Computed values

Formula; Theory; Remark; E_a from the adsorbed reactant [eV]
breakdown of Mo(CO)2(NO) already adsorbed on molybdenum (321) into Mo(CO)(NO)* and CO*; rev-vdW-DF2; "this method missed its lab check; the saddle has no imaginary mode on a rigid slab"; 0.54
Si2* → 2 Si* on Al/Co-terminated CoAl(110); RPBE//rev-vdW-DF2; -; 0.48